Computed values

GGA-PBEsol gives PtVTi₂ in #225 a bulk modulus B0 of 184 GPa.
GGA-PBE predicts that RhHfGe in #189 (at p = 6 GPa) has a D(E) averaged from about 0.2 eV below to about 0.2 eV above EF of 0.632 states/eV per atom.
r²SCAN gives SnGeSi in #44 ((100)-plane biaxial strain: +0.8%) an average volume per atom of 26 Å^3/atom.
GGA-PBEsol gives tetragonal barium titanate in #99 (remark: doubtful) a mh* (harmonic average over directions) of 1.252 m_e.